DFT results

[transition-state theory on ωB97M-V//r2SCAN+rVV10] SiOCH model surface of methylated a-SiO2 (2.8 Si-CH3/nm², 1.4 OH/nm²), trimethoxy(propyl)silane adsorbed, supercell area of 1.45 nm² (remark: not checked against measurements; one patch of a glass that a learned potential made; the slab may have a lower form): Arrhenius Ea for molecular desorption at 250 °C = 0.95 eV, base-10 logarithm of the rate constant for desorption of the intact molecule in s⁻¹ at 150 °C = 8.3, base-10 logarithm of the rate constant for desorption of the intact molecule in s⁻¹ at 250 °C = 10.5, base-10 logarithm of the rate constant for desorption of the intact molecule in s⁻¹ at 350 °C = 12.0, base-10 logarithm of the rate constant for desorption of the intact molecule in s⁻¹ at 450 °C = 13.0
[transition-state theory on HSE06-D3(BJ)//r2SCAN+rVV10] a-Si3N4 with 4.3 NH2/nm² and 4.3 NH/nm², MoCl5 adsorbed on a full inhibitor layer of butylamine (bound by BuNH2 → C4H11N*; 1.7 per nm²), supercell area of 1.16 nm² (remark: not checked against measurements; its electronic state is in doubt; one patch of a glass that a learned potential made; the slab has a lower form; with estimated vibrations): Arrhenius Ea for molecular desorption at 400 °C = 2.64 eV, base-10 logarithm of the rate constant for desorption of the intact molecule in s⁻¹ at 250 °C = -6.3, base-10 logarithm of the rate constant for desorption of the intact molecule in s⁻¹ at 400 °C = -0.7, base-10 logarithm of the rate constant for desorption of the intact molecule in s⁻¹ at 550 °C = 2.9
[transition-state theory on r2SCAN+rVV10] clean Ru(0001), bis(ethylcyclopentadienyl)ruthenium adsorbed on a full inhibitor layer of butanal (bound by butanal → C4H7O* + ½ H2; 3.8 per nm²), supercell area of 1.57 nm² (remark: not checked against measurements; with estimated vibrations): Arrhenius Ea for molecular desorption at 250 °C = 0.71 eV, log10 of the attempt frequency for molecular desorption in s⁻¹ at 250 °C = 18.2, base-10 logarithm of the rate constant for desorption of the intact molecule in s⁻¹ at 150 °C = 9.8, base-10 logarithm of the rate constant for desorption of the intact molecule in s⁻¹ at 250 °C = 11.4, base-10 logarithm of the rate constant for desorption of the intact molecule in s⁻¹ at 350 °C = 12.5